1. monoclinic MgZnTe2 [Pm, No. 6]: HSE03 (remark: doubtful: it includes the strain energy of another functional's geometry) energy per atom referenced to the Cm-ordered phase with 58% unlike pairs 3.455 meV/atom
2. monoclinic Hf4Se3S5 [Cm, No. 8], Cm order with 50% unlike pairs: PET-OMAD-S (machine-learned potential) (remark: doubtful: it includes the strain energy of another functional's geometry) energy per atom referenced to the Cm-ordered phase with 58% unlike pairs -0.626 meV/atom
3. monoclinic CdZnO2 [Cm, No. 8], P1 order with 54% unlike pairs: MACE-MPA-0 (machine-learned potential) energy per atom referenced to the Cm-ordered phase with 58% unlike pairs 4.864 meV/atom